{"compound": "Tl₂Te (thallium telluride)", "space_group": "C2/c, #15", "method": "HSE06, corrected for spin-orbit coupling", "theoretical direct band gap [eV]": 0.78}
{"compound": "Gd-In compound GdIn₃", "space_group": "Pm-3m, #221", "method": "HSE06", "cell volume per atom [A^3/atom]": 25.1}
{"compound": "BaV₂O₆·H₂O", "space_group": "P2₁2₁2₁, #19", "method": "vdW-DF-cx, Reuss's bound, as under hydrostatic pressure", "K_0 [GPa]": 31}
{"compound": "chalcopyrite GaAgTe₂", "system": "on the r2SCAN+rVV10 structure", "measured": "band gap = 1.32 eV (chalcopyrite, 300 K)", "method": "HSE06, changed by as much as spin-orbit coupling changes the semilocal one", "theoretical bandgap energy [eV]": 1.07}